Simulation summary

| compound | space group | system | theory | remark | result |
|---|---|---|---|---|---|
| (31-42) twin boundary in MoP with the WC structure | - | - | DFT (r2SCAN) | not checked against measurements | grain boundary energy per unit area 1.900 J m-2; excess volume per unit area 0.28 Å |
| Ru(acac)(CO) surface species (acac = 2,4-pentanedionate) on (0001)-oriented Ru | - | acac: acetylacetonate | optB88-vdW//rev-vdW-DF2 | the same calculation in rev-vdW-DF2 missed its lab check | formation energy relative to Ru(s), CH4(g), H2O(g) and H2(g) 5.32 eV |
| hydroxylated m-ZrO2(-111) with 4.5 bridging OH/nm² | - | reaction O-H* + Ru(tmm)(CO)3 → O-Ru(CO)3(tmm·H)* (Ru(tmm)(CO)3 = tricarbonyl(trimethylenemethane)ruthenium) at a full inhibitor layer of aniline (bound by aniline + OH* → C6H6N* + H2O; 2.3 per nm²), A = 1.33 nm² per cell | ωB97M-V//r2SCAN+rVV10 | not checked against measurements | reaction energy from the separated reactants to the adsorbed products 0.12 eV |
| V_O near the SiO2/Si3N4 interface | - | d = 1.4 Å from interface 2 into a-SiO2, local coordination 2 × Si, E_F = E_V (a-Si3N4), μ ref. O2 molecule | HISS | one site in one model; the defect moves or rebonds away from this site; not checked against measurements | E_form(q = 0) 6.11 eV |
| gaseous Nb(N(CH3)2)F4 | - | - | ωB97X-D3(BJ) | - | dipole moment 4.83 D |
| amorphous HfO2 with 6.7 OH per nm² | - | surface O atom (bonded to 2 H and Hf; donating an H bond to F; 0.4 Å above the adsorbate-free surface's top heavy atom) beside intact adsorbed WF6, coverage 0.84 per nm² | PBEsol ΔSCF on r2SCAN+rVV10 geometries | its lab check passed, but had no case like this; one small patch, and a learned potential made the glass; partly dissociated, with a bond stretched by over 18%; a bond of the surface opens | oxygen 1s ionisation energy referred to the adsorbate-free surface's vacuum level after calibration against a single measured line 538.73 eV; XPS chemical shift of O 1s from the substrate component 4.22 eV |
| gas-phase ion-pair formation e⁻ + InMe(NEt2) → InMe⁻ + NEt2⁺ (rearranged) + e⁻ | - | - | ωB97M-V//ωB97X-D3(BJ) | not checked against measurements | thermochemical onset at 0 K 6.01 eV |
| MgO | Fm-3m | interstitial As, charge +3, no free-carrier scattering, 1e20 defects/cm³ | r2SCAN + T-matrix and Boltzmann transport | this method missed its lab check on dopants that give free carriers; the defect's scattering is probably a little low | reduction in lattice thermal conductivity at 300 K 46 %; additional thermal resistivity at 300 K 16 m K/kW |
| amorphous ternary oxide containing indium and zinc in a mole ratio of 1 to 1 | - | Zn atom (bonded to 4 O; 3.55 Å from the defect) at interstitial H (charge -1; as H on metal; nearest metals Zn at 1.7 Å, Zn at 1.8 Å, In at 2.8 Å, Zn at 2.9 Å and Zn at 3.1 Å) | HSE06 on r2SCAN geometries | such values missed their lab check; a learned potential made the glass; usually not the lowest form at this charge | C_Q (e²qQ/h) of ⁶⁷Zn 43.3 MHz |
| N occupying the oxygen site in amorphous 2:1:3 In-Ga-Zn oxide | - | mean across sites, E_F at CBM, reservoirs ½N2 and ½O2 | DFT (r2SCAN) | a learned potential made the glass; not checked against measurements, and a related check on crystals missed; a single hole may be bound too weakly | E_form, charge state 0 4.60 eV |
| β-Si3N4 | P63/m | interstitial H, net spin 1 μB at charge 0 and 0 μB at charge -1, in a metastable form at charge 0 | r2SCAN + one-dimensional multiphonon theory with HSE06 coupling | one charge is never the lowest (negative U); from an extrapolated curve; near or past the s-wave limit, so it only shows fast capture; such values missed their lab check badly, and real capture can be far faster | direct MPE hole capture cross section at 300 K (initial charge -1) 4.7e-13 cm² |
| Sc- and F-doped o-ZrO2 (Pca2₁), Sc on 3.12% of cation sites and F on 1.56% of anion sites | - | unstressed, disorder represented by a single Zr31ScO63F quasirandom cell | DFT (PBEsol) | not checked against measurements | cell length a 5.255 Å; lattice constant b 5.049 Å; c 5.073 Å |
| aqueous cleavage of the Si-N bond of SiF2-NH in the ring SiF2NH(SiH2NH)2 (a cluster model of silicon nitride) by water | - | associative route in pure H₂O, 3 explicit waters in addition to the reactants | LC-ωPBE-D3(BJ)/SMD//B3LYP-D4 | this method missed its lab check; the change with temperature is unreliable; ωB97M-V's Si-N barriers are far below those from measured etch rates | log10 of the pseudo-first-order Eyring rate constant per bond in s⁻¹ at 80 °C in pure water 3.3; log10 of the pseudo-first-order Eyring rate constant per bond in s⁻¹ at 160 °C in pure water 3.3 |
| α-GaN | - | Sn_Ga-Va_N, charge 0, atom: Ga with 3 N at 1.95 to 2.07 Å, 1.8 Å from the defect | r2SCAN ΔSCF | such values missed their lab check, which had only other elements | Ga 2p binding energy shift with respect to the pristine bulk -0.40 eV; initial-state contribution to the Ga 2p core-level shift relative to the perfect crystal 0.11 eV; final-state relaxation contribution to the Ga 2p BE shift from the perfect-lattice value -0.51 eV |
| amorphous WO3 with 4.1 OH per nm² (a model of tungsten's native oxide) | - | reaction O-H* + Hf(NMe2)4 → O-Hf(NMe2)3* + HNMe2 (Hf(NMe2)4 = tetrakis(dimethylamido)hafnium) at a full inhibitor layer of bis(dimethylamino)dimethylsilane (bound by SiMe2(NMe2)2 + 2 H* → SiC4H13N* + C2H7N; 2.0 per nm²), less one molecule per cell,, 1.46 nm² cell | rev-vdW-DF2//r2SCAN+rVV10 | not checked against measurements; one patch of a glass that a learned potential made | reaction energy from the separated reactants to the adsorbed products -0.94 eV; E(separated products) − E(separated reactants) -1.41 eV |
| gaseous Ge(NH2) | - | name: amidogermanium | ωB97M-V//ωB97X-D3(BJ) | - | cation relaxation energy (E_relaxed − E_neutral geometry) -0.05 eV |
| LaPd2Ga2 | P4/nmm | r2SCAN structure | PBEsol + Boltzmann transport with a constant relaxation time | the same calculation in r2SCAN missed its lab check on Hall coefficients for a constant mean free path; a lower, magnetic state may exist; the mean Hall coefficient's sign depends on the scattering that is assumed; so anisotropic that a polycrystal's value can lie far from the mean | ordinary Hall coefficient R_0 at 295 K in a weak field parallel to a (negative for electron-like carriers) -0.456 ×10⁻¹⁰ m³/C; low-field ordinary Hall coeff. (295 K, B ∥ c, n-type negative) 1.08 ×10⁻¹⁰ m³/C; ordinary Hall effect (OHE) coefficient averaged over orientations at 295 K (weak field, negative for electrons) 0.057 ×10⁻¹⁰ m³/C |
| H_i point defect near the interface of a-Al2O3 on a-InGaZn4O7 | - | depth of 4.5 Å in amorphous Al2O3 from interface 1, 1 O neighbor(s) in charge state +1, 2 Al neighbor(s) in charge state -1, E_F = E_VBM of a-InGaZn4O7, referenced to molecular H2 | DFT (r2SCAN) | one site in one model; not checked against measurements | E_form(q = +1) -2.15 eV; E_form(q = 0) 2.36 eV; E_form(q = -1) 3.40 eV |
| hexagonal AlN | No. 186 | substitutional P solute on the N site at the (0001) growth fault (I1), net charge 0 e | PBEsol on r2SCAN geometries | not checked against measurements | E_seg at the site nearest the fault plane, negative for binding -0.211 eV |
| hydrogen-passivated (2×1) reconstruction of the silicon (001) surface, outside the reaction site | - | reaction SiHCl3(g) → SiCl3* + H* (dissociative adsorption; SiCl3 goes to the Si atom and H to the Ge atom) at the two atoms of one dimer (bare Si and bare Ge), A = 2.36 nm² per surface cell | transition-state theory on ωB97M-V//r2SCAN+rVV10 | r2SCAN+rVV10 missed its lab check on barriers | log10[k(800 °C)/s⁻¹], starting from the adsorbed state 8.3; log10[k(1000 °C)/s⁻¹], starting from the adsorbed state 8.9 |
| orthorhombic Sn4Sr | No. 63 | after r2SCAN structural relaxation, unit cell with a < c < b | LAK | - | (ρ₀λ)_a, constant mean free path 12.0 ×10⁻¹⁶ Ω m²; ρ₀λ product along b (constant mean free path approximation) 16.2 ×10⁻¹⁶ Ω m²; (ρ₀λ)_c, constant mean free path 17.6 ×10⁻¹⁶ Ω m²; resistivity × mean free path (constant MFP, based on direction-averaged conductivity) 14.9 ×10⁻¹⁶ Ω m² |
| reaction Ni(tmeda)* → Ni* + tmeda* on Al/Ni-terminated NiAl(110) | - | tmeda: tetramethylethylenediamine | harmonic transition-state theory on rev-vdW-DF2 | this method missed its lab check on barriers; DFT didn't follow the whole path | log10 of the rate constant of the forward reaction in s⁻¹ at 200 °C 3.0; log10 of the rate constant of the forward reaction in s⁻¹ at 300 °C 4.7; log10 of the rate constant of the forward reaction in s⁻¹ at 400 °C 5.9; log10 of the reverse reaction rate per site in s⁻¹ at unit coverages and 300 °C 10.0 |
| atomic N adsorbate on the Si-terminated ZrSi2 (021) facet | - | axes c < a < b, 1.6 N atoms/nm², most stable site | rev-vdW-DF2 | - | height h of N above the top atoms of the bare surface 0.23 Å; nearest N–Si separation 1.78 Å; Bader net atomic charge Q(N) -2.02 e |
| gaseous RhMe(CO)2 | - | name: dicarbonyl(methyl)rhodium | ωB97M-V without VV10//ωB97X-D3(BJ) | not checked against measurements | average static electronic dipole polarizability 11.9 Å^3 |
| amorphous InGaZnO4 of low density (5.53 g/cm³) | - | In atom (bonded to 5 O; to 6 O without the defect; 2.64 Å from the defect) at an O vacancy (charge +2; the missing O was bonded to 2 In, 1 Ga and 1 Zn; nearest metals Ga at 2.2 Å, In at 2.3 Å, In at 2.6 Å, Zn at 3.7 Å and Zn at 3.7 Å) | DFT (r2SCAN) | such values missed their lab check, which had only other elements; a learned potential made the glass; includes a lasting rearrangement of the glass | ¹¹⁵In NQCC (C_Q) -156 MHz; EFG asymmetry parameter η 0.84 |
| C2H2 adsorbed on Ni/Si-terminated NiSi(010) (axes b < a < c) | - | - | detailed balance with unit sticking on RPBE//rev-vdW-DF2 | the same calculation in rev-vdW-DF2 missed its lab check on binding energies | log10 of the rate constant for desorption in s⁻¹ at 200 °C -4.9; log10 of the rate constant for desorption in s⁻¹ at 300 °C -1.1; log10 of the rate constant for desorption in s⁻¹ at 400 °C 1.6 |
| amorphous Al2O3 with 7.2 OH per nm² | - | bis(cyclopentadienyl)ruthenium adsorbed, 1.11 nm² cell | ωB97M-V//r2SCAN+rVV10 | not checked against measurements; one patch of a glass that a learned potential made; the slab has a lower form | adsorption energy for molecular (undissociated) adsorption, negative if favorable -0.96 eV |
| Al-doped rutile TiO2 with 2 Al replacing Ti and 1 O vacancy per 16 formula units | - | lowest-energy arrangement considered, +1% biaxial epitaxial strain, (001) film, space group Cm, No. 8, ideal rutile axes ordered a ≤ b | r2SCAN+rVV10 | this method missed its lab check; the rutile cell can't hold a distortion that may lower it; functionals disagree on whether it's polar; the cell is polar, so this may be a frozen ferroelectric's response; r2SCAN+rVV10 missed a lab check of how strain shifts anatase's soft mode; undoped rutile TiO2 comes out much too soft | ω_soft (E ∥ a) 66 cm⁻¹; soft TO mode frequency for E ∥ b 66 cm⁻¹; frequency of the c-polarised soft phonon 42 cm⁻¹; relative contribution of the soft mode to the lattice dielectric constant along a 0.54; b-axis soft-mode contribution normalized to the b-axis ionic dielectric constant 0.54; soft-mode dielectric strength normalised to the sum over all polar phonons (E ∥ c) 0.86 |
| cubic Ir | No. 225 | Na diffusion by exchange with a vacancy, replacing iridium, with an iridium-site vacancy as its partner | optB86b-vdW on r2SCAN geometries | the same calculation in r2SCAN missed its lab check on differences between solutes | intrinsic diffusion activation energy (equilibrium vacancies) 4.16 eV; diffusion activation energy at constant vacancy concentration 2.41 eV |
| amorphous ternary oxide containing indium and zinc in a mole ratio of 1 to 3 | - | Zn atom (bonded to 4 O; 3.08 Å from the defect) at an O vacancy holding two H (charge +2; as one H on metal and a hydroxyl; the missing O was bonded to 3 In and 1 Zn; nearest metals Zn at 2.1 Å, In at 2.1 Å, In at 2.2 Å, In at 2.7 Å and Zn at 2.8 Å) | HSE06 on r2SCAN geometries | such values missed their lab check; a learned potential made the glass | C_Q (e²qQ/h) of ⁶⁷Zn 31.2 MHz |
| aqueous oxidation of the Si-Si bond of SiH(SiH3)2-SiH3 (a cluster model of silicon) by H2O2 with F⁻ | - | multi-step oxidation pathway, 3 extra explicit waters, 1 mol L⁻¹ pre-associated etchant | PBE0-D3(BJ)/SMD//B3LYP-D4 | this method missed its lab check; the change with temperature is unreliable | decadic logarithm of the Eyring–Polanyi rate per bond in s⁻¹ at 80 °C with the pre-formed etchant complex at 1 mol dm⁻³ -2.6 |
| tetragonal RhLaAs | No. 109 | cell and coordinates from the r²SCAN meta-GGA | HSE06 + Boltzmann transport with a constant mean free path | the same calculation in r2SCAN missed its lab check; a component's sign depends on the scattering that is assumed | ordinary Hall coefficient R_0 at 295 K in a weak field parallel to a (negative for electron-like carriers) 4.61 ×10⁻¹⁰ m³/C; low-field ordinary Hall coeff. (295 K, B ∥ c, n-type negative) 0.386 ×10⁻¹⁰ m³/C; ordinary Hall effect (OHE) coefficient averaged over orientations at 295 K (weak field, negative for electrons) 3.20 ×10⁻¹⁰ m³/C |